Simulation summary

Si (silicon), (V_Si–V_Si) defect complex, charge -1, spin 1/2, about Cs symmetry, nucleus: Si with 4 Si at 2.36 Å, 9.69 Å from the atom with the most spin / PBEsol on HSE06 geometries (remark: the ground state is unsure; may not be the lowest state of this charge; another electronic state than HSE06's; may be spin-contaminated; not the lowest state that a search found) / site spin magnetisation (Voronoi-cell integration) -0.001 electrons